Computed values

Within rev-vdW-DF2, the elementary step CH3CH2CH2* + * → CH3CHCH2* + H* on Mo(321) is found to have a dTS(C-H), breaking bond of 1.55 Å, an abs(ν_imag) at the TS, rigid slab of 794 cm-1, a net Bader charge of the adsorbate at the transition state of -0.59 e and a ZPE correction to the forward barrier of -0.12 eV.
Within rev-vdW-DF2, dissociation of adsorbed cyclo[CH(CH3)CH2CH2CH2CH2] into cyclo[C(CH3)CH2CH2CH2CH2]* and H* on Ir(111) is found to have a dTS(C-H), breaking bond of 1.57 Å, an abs(ν_imag) at the TS, rigid slab of 845 cm-1, a net Bader charge of the adsorbate at the transition state of 0.12 e and a ZPE correction to the forward barrier of -0.12 eV.
H abstraction from adsorbed cyclopentadiene by the Ru(10-11) surface to form Cp(ads) and H(ads) was studied in rev-vdW-DF2, where its dTS(C-H), breaking bond equals 1.54 Å, its abs(ν_imag) at the TS, rigid slab equals 920 cm-1, its net Bader charge of the adsorbate at the transition state equals -0.55 e and its ZPE correction to the forward barrier equals -0.13 eV.
the reaction cyclo[CCCH2CH2CHCHCH2CH]* → cyclo[CCCH2CH2CCHCH2CH]* + H* on Rh(211) was studied in rev-vdW-DF2, where its dTS(C-H), breaking bond equals 1.72 Å, its abs(ν_imag) at the TS, rigid slab equals 760 cm-1, its net Bader charge of the adsorbate at the transition state equals -0.50 e and its ZPE correction to the forward barrier equals -0.20 eV.